Computed values

Calculations on N_O-H complex near the a-HfO2/a-InGa3Zn2O8 interface (6.4 Å into the amorphous InGa3Zn2O8 from interface 1) with DFT-HSE06 (remark: one site in one model; the passivant doesn't stay bonded at the defect; its depth differs with its charge; not checked against measurements) yield a detachment energy of hydrogen as a free atom, with the charge state staying at +1 of 4.10 eV.